## trigonal ScY2N3 in P-3m1, No. 164, (10-10)-oriented surface, YN-terminated, with ScN beneath
r²SCAN results
Y surface-atom displacement along the outward normal, referenced to the slab center: -0.15 Å
N surface-atom displacement along the outward normal, referenced to the slab center: -0.40 Å

## La3AlO6 in Cmc21, (110) surface, ending in O over La and O
r²SCAN results
O surface-atom displacement along the outward normal, referenced to the slab center: -0.34 Å

## tetragonal Ga2Ta3 in P4/mbm, No. 127, (1 0 0)-oriented surface, terminated by a half-occupied layer of Ta, with Ga beneath
r²SCAN results
Ta surface-atom displacement along the outward normal, referenced to the slab center: -0.26 Å

## HfO2 in P42/nmc, (100) surface, ending in half a plane of HfO2 over HfO2
r²SCAN results
Hf surface-atom displacement along the outward normal, referenced to the slab center: -0.31 Å

## monoclinic RuDySr2O6 in P21/c, No. 14, (0 1 0)-oriented surface, O-terminated, with O and Sr beneath
r²SCAN results
O surface-atom displacement along the outward normal, referenced to the slab center: -0.35 Å

## orthorhombic SnCu3F8 in C222, No. 21, (0 0 1)-oriented surface, terminated by a half-occupied layer of CuF2, with Cu beneath
r²SCAN results
Cu surface-atom displacement along the outward normal, referenced to the slab center: -0.03 Å
F surface-atom displacement along the outward normal, referenced to the slab center: 0.17 Å

## monoclinic C10H8O6Zn in C2/c, No. 15, (0 1 0)-oriented surface, terminated by 2 H, with 2 O beneath
r2SCAN+rVV10 results
H surface-atom displacement along the outward normal, referenced to the slab center: -0.08 Å

## MoPt2-type Ni2V, (0 1 1)-oriented surface, Ni-terminated, with V beneath
r²SCAN results
Ni surface-atom displacement along the outward normal, referenced to the slab center: -0.04 Å

## monoclinic Ge2SeS in P21/m, No. 11, (0 0 1)-oriented surface, Ge-terminated, with S beneath
r2SCAN+rVV10 results
Ge surface-atom displacement along the outward normal, referenced to the slab center: -0.05 Å

## NiSi3P4 in I-42m, (102) surface, ending in NiSi3P4 over NiSi3P4
r²SCAN results
Ni surface-atom displacement along the outward normal, referenced to the slab center: -0.64 Å

## triclinic C18H20N4NiO6 in P-1, No. 2, (0 0 1)-oriented surface, H-terminated, with H, C, H, N, 2 C, CH, 2 C and N beneath
r2SCAN+rVV10 results
H surface-atom displacement along the outward normal, referenced to the slab center: -0.03 Å

## monoclinic SnCaSiO5 in C2/c, No. 15, (1 1 0)-oriented surface, O-terminated, with CaSiO beneath
r²SCAN results
O surface-atom displacement along the outward normal, referenced to the slab center: -0.54 Å

## monoclinic HfSe2O6 in P21/c, No. 14, (0 0 1)-oriented surface, terminated by Se (out of SeO), with O, O (out of SeO) and O beneath
r²SCAN results
Se surface-atom displacement along the outward normal, referenced to the slab center: -0.23 Å

## Y5GaS9 in P-1, (010) surface, ending in Y over Ga
r2SCAN+rVV10 results
Y surface-atom displacement along the outward normal, referenced to the slab center: -0.41 Å

## triclinic C16H12CdN10S2 in P-1, No. 2, (0 1 1)-oriented surface, H-terminated, with CH beneath
r2SCAN+rVV10 results
H surface-atom displacement along the outward normal, referenced to the slab center: -0.88 Å

## DyCoSn in Pnma, (101) surface, ending in DySn over Dy
r²SCAN results
Sn surface-atom displacement along the outward normal, referenced to the slab center: 0.03 Å
Dy surface-atom displacement along the outward normal, referenced to the slab center: -0.14 Å

## natrolite (Na2Al2Si3O10·2H2O), (0 1 0)-oriented surface, H-terminated, with AlO beneath
r²SCAN results
H surface-atom displacement along the outward normal, referenced to the slab center: -0.23 Å

## cubic Ga4Co in Im-3m, No. 229, (3 1 0)-oriented surface, terminated by a half-occupied layer of CoGa2, with 2 Ga beneath
r²SCAN results
Co surface-atom displacement along the outward normal, referenced to the slab center: -2.53 Å
Ga surface-atom displacement along the outward normal, referenced to the slab center: -0.82 Å

## Ba2DyNbO6 in Fm-3m, (110) surface, ending in 2 O over Ba2DyNbO2
r²SCAN results
O surface-atom displacement along the outward normal, referenced to the slab center: -0.17 Å

## orthorhombic ZrHf2N in Cmmm, No. 65, (0 1 0)-oriented surface, Hf-terminated, with ZrN beneath
r²SCAN results
Hf surface-atom displacement along the outward normal, referenced to the slab center: -0.03 Å

## tetragonal Pd2SrSi2 in I4/mmm, No. 139, (0 0 1)-oriented surface, terminated by a half-occupied layer of Sr, with Si beneath
r²SCAN results
Sr surface-atom displacement along the outward normal, referenced to the slab center: -0.14 Å

## tetragonal Zr2YN3 in I4/mmm, No. 139, (1 0 1)-oriented surface, terminated by a half-occupied layer of N, with Zr, N and Y beneath
r²SCAN results
N surface-atom displacement along the outward normal, referenced to the slab center: -0.09 Å

## scheelite-type SrMoO4 in I41/a, (112) surface, ending in O over O
r²SCAN results
O surface-atom displacement along the outward normal, referenced to the slab center: -0.05 Å

## hexagonal AlGaSr in P-6m2, No. 187, (0001)-oriented surface, terminated by a half-occupied layer of Sr, with GaAl beneath
r²SCAN results
Sr surface-atom displacement along the outward normal, referenced to the slab center: -0.49 Å